DFT results

Task: estimate the HSEsol result for the (100) ZnNiPtHf surface (I-4m2) (4.0 Å thin film).
Answer: E_vac − EF 4.26 eV

Q: What does DFT (r2SCAN) give for a (100) film of YNi2Zn4 (about 10 Å thick (on the ordered crystal's own axes), with Mg for the outermost Zn)?
A: The E_vac − EF is 3.65 eV.

Task: estimate the BLYP result for the (10-10) Ir2Cr surface (P-62m) (18.5 Å thin film).
Answer: E_vac − EF 4.38 eV

Q: What does DFT (r2SCAN) give for the (100) surface of Sc3Pt2Al (Immm) (5.3 Å film)?
A: The E_vac − EF is 3.54 eV.